formula, system, functional, remark, nitrogen–nitrogen distance in the transition structure (bond being broken) [Å], magnitude of the TS imaginary frequency with the slab atoms held fixed [cm⁻¹], net QTAIM charge on the adsorbate in the transition state [e], "ZPE correction to Ea,fwd [eV]"
N2H4* dissociation to 2 NH2* on Ir(111) pre-covered with 7.8 Cl atoms/nm², 1.03 nm² cell, rev-vdW-DF2, the search may have missed a lower arrangement of the layer; the saddle is mainly another motion than the bond's breaking, 2.87, 206, -0.18, -0.20